First-principles data

[optB88-vdW//rev-vdW-DF2] Ir(CH3C(O)CHC(CH2)O)(acac)2 adsorbed on Si-terminated IrSi(011) (axes b < a < c), acac: acetylacetonate (remark: the same calculation in rev-vdW-DF2 missed its lab check): reaction energy to form it from solid iridium and gaseous CH4, H2O and H2 = 13.59 eV
[RPBE ΔSCF on r²SCAN+rVV10 geometries] CoSi2(111) without adsorbates, its outer trilayer consisting of one Co plane between two Si planes, Al atom (bonded to 3 C, and to Si and Co of the surface) of intact adsorbed AlMe3, coverage 0.91 per nm² (remark: its lab check passed, but had no case like this; its calibration, in a metal, may not carry over; at best metastable, as a reacted form is lower): BE(Al 2p3/2) relative to the Fermi edge with single-line experimental calibration = 72.57 eV
[PBEsol] Al3 Sc1, open ledge with line direction [11-2] on the (111)-oriented surface, L12 structure, unreconstructed, one layer high, from the vicinal (243) surface with terraces 8.6 Å wide, second lowest-energy edge termination in PBEsol at midway chemical potentials, whose least coordinated atom is Al with 6 neighbours, with 0.33 fewer Sc atoms per period than the crystal and its terraces would have: step relaxation energy per period (unrelaxed minus relaxed) = 69 meV, excess broken bonds over the flat terrace per repeat unit of the step edge (bond length ≤ 3.46 Å) = 8, periodicity L along the step direction = 9.98 Å, step height = 2.35 Å
[r²SCAN + Boltzmann transport with a constant mean free path] Ge1 In4 La3 (I4/mcm, no. 140), r2SCAN structure (remark: not checked against measurements): three-axis-averaged transverse orbital Δρ/ρ(0) at Bℓ = 100 T nm (ℓ the mean free path) = 6.2 %, three-axis-averaged transverse orbital Δρ/ρ(0) at Bℓ = 1000 T nm (ℓ the mean free path) = 110 %, longitudinal orbital magnetoresistance Δρ/ρ at Bℓ = 100 T nm, averaged over three axes = 3.5 %, longitudinal orbital magnetoresistance Δρ/ρ at Bℓ = 1000 T nm, averaged over three axes = 41 %
[r²SCAN+rVV10//rev-vdW-DF2] MoO(NH)(OH)(ad) → MoO(OH)N(ad) + H(ad) on β-Mo2N(001) (Mo/N-terminated) (remark: this method puts whole depositions too far uphill): reaction energy at infinite separation of the adsorbed species = -0.16 eV
[LAK + Boltzmann transport with a constant relaxation time] Ca1 P2 Ru2 (I4/mmm, no. 139), r2SCAN structure (remark: the same calculation in r2SCAN missed its lab check on Hall coefficients for a constant mean free path): ordinary Hall effect (OHE) coefficient in a weak a-axis magnetic field at 295 K (negative for electrons) = 3.37 ×10⁻¹⁰ m³/C, low-field ordinary Hall coeff. (295 K, B ∥ c, n-type negative) = -1.69 ×10⁻¹⁰ m³/C, directionally averaged low-field Hall coefficient R_0 at T = 295 K = 1.68 ×10⁻¹⁰ m³/C
[harmonic transition-state theory on r²SCAN+rVV10//rev-vdW-DF2] reaction AlH(N(CH3)3)* → AlH* + N(CH3)3* on Al-terminated γ-TiAl(110) (remark: the same calculation in rev-vdW-DF2 missed its lab check on barriers; the slab's lower magnetic state isn't used): log10 of the rate constant of the forward reaction in s⁻¹ at 200 °C = 8.4, log10 of the rate constant of the forward reaction in s⁻¹ at 300 °C = 9.3, log10 of the rate constant of the forward reaction in s⁻¹ at 400 °C = 10.0, log10 k_b (s⁻¹ per site, unit coverages) at 300 °C = 6.9
[HSE06 ΔSCF on r²SCAN geometries] 4H-SiC (P63mc, no. 186), pair made of an O interstitial defect and a N interstitial defect (O_i–N_i), 4H polytype, charge -1, on the C site with 4 Si at 1.88 to 1.90 Å, atom: C with 1 N at 1.42 Å, 1 O at 1.44 Å and 2 Si at 1.83 Å, 1.4 Å from the defect (remark: such values missed their lab check): C 1s core-level shift relative to the same site in the perfect crystal = 1.71 eV, C 1s core-level binding energy shift relative to the average over C sites in the perfect crystal = 1.68 eV
[rev-vdW-DF2//r²SCAN+rVV10] H-covered Si(110), reaction H* + H* → H2(g) (recombinative desorption) at two top atoms that surface each other across a trough (Ge-H and Ge-H), 1.25 nm² cell (remark: not checked against measurements): reaction energy with products at infinite separation = 1.59 eV, reaction energy with products still adsorbed = 1.57 eV, energy required to desorb the gaseous product = 0.03 eV
[LAK on r²SCAN geometries] non-crystalline In–Ga–Zn oxide with [In]:[Ga]:[Zn] = 2:2:1, Zn atom (neighbours O at 1.93, 1.96, 1.99 and 2.08 Å; nearest metal Ga at 2.87 Å; 2.43 Å from the defect) at interstitial H (charge +1; as a hydroxyl; nearest metals Zn at 2.4 Å, In at 2.6 Å, In at 2.7 Å, Zn at 2.8 Å and Ga at 2.9 Å) (remark: such values missed their lab check; a learned potential made the glass): C_Q(⁶⁷Zn) = 19.6 MHz, EFG tensor asymmetry = 0.64
[HSE06 on r²SCAN geometries] amorphous InGaZnO4, H atom (neighbours In at 1.79 Å (which has 5 O), In at 2.18 Å (5 O); nearest O at 2.76 and 2.79 Å) at an O vacancy holding two H (charge +2; as one H on metal and a hydroxyl; the missing O was bonded to 3 In and 1 Zn; nearest metals In at 2.0 Å, In at 2.3 Å, In at 2.4 Å, Zn at 2.4 Å and Zn at 3.0 Å) (remark: such values missed their lab check, which had only other elements; a learned potential made the glass): C_Q (e²qQ/h) of ²H = 0.058 MHz, EFG tensor asymmetry = 0.09
[CCSD(T)//ωB97X-D3(BJ)] gas-phase dissociative ionization e⁻ + GaHMe2 → GaHMe + CH3⁺ + 2 e⁻ (remark: not checked against measurements): thermochemical threshold at 0 K = 13.06 eV
[r²SCAN] diamond cubic Si (Fd-3m), Sc on Si's site, charge +1 (remark: such values missed their lab check; one k-point can split like atoms by about 0.3 eV; the frozen core may make Si's shifts 10 to 20% too large): initial-state Si 2p BE shift vs. pristine bulk (one atom at 2.4 Å from the defect center, lower-valued of 2 distinct environments there) = -0.23 eV, initial-state Si 2p core-level binding energy shift relative to the pristine crystal, averaged over 2 atoms at 2.4 Å from the defect center (higher value of 2 inequivalent site types at that distance) = -0.17 eV, Si 2p XPS binding energy shift from the pristine host (initial-state approximation, one atom 2.9 Å away from the defect center) = 0.83 eV, Si 2p ΔBE (initial state, defective minus perfect crystal, 3-atom average at 3.3 Å from the defect center) = 0.59 eV, Si 2p ΔBE (initial state, defective minus perfect crystal, 3-atom average at 3.8 Å from the defect center) = 0.54 eV, Si 2p ΔBE (initial state, defective minus perfect crystal, 2-atom average at 4.0 Å from the defect center) = 0.13 eV
[r²SCAN+rVV10 on rescaled r²SCAN geometries] N1 Ti1 (Fm-3m, no. 225), F at a vacancy trap on the N sublattice, F next to 6 Ti and 12 N, including the vacancy's formation, F taken from F2 gas, removed N referred to the pure element (remark: not checked against measurements): solution energy E_sol excluding zero-point energy = -0.17 eV, dissolution energy with r2SCAN zero-point correction = -0.15 eV
[transition-state theory with Eckart tunneling on r²SCAN-D4//ωB97X-D3(BJ)] gas-phase oxidative addition Rh(EtCp) + NH3 → RhH(EtCp)(NH2) (remark: the same calculation in ωB97M-V missed its lab check on rates; needs a change of spin, so may be far slower; may be far slower at low pressure): log10 of the high-pressure-limit rate constant (cm³ molecule⁻¹ s⁻¹) for the triplet pathway at 100 °C = -9.6, log10 of the high-pressure-limit rate constant (cm³ molecule⁻¹ s⁻¹) for the triplet pathway at 200 °C = -10.3, log10 of the high-pressure-limit rate constant (cm³ molecule⁻¹ s⁻¹) for the triplet pathway at 300 °C = -10.8, log10 of the high-pressure-limit rate constant (cm³ molecule⁻¹ s⁻¹) for the triplet pathway at 400 °C = -11.1
[HSE06 on r²SCAN+rVV10 geometries] rutile TiO2 with 2 Al for Ti and 1 O vacancy in 8 formula units, lowest arrangement found, (110) film strained 50% of the way to the lattice of IrO2, space group Cm (remark: not checked against measurements): calculated band gap = 3.8 eV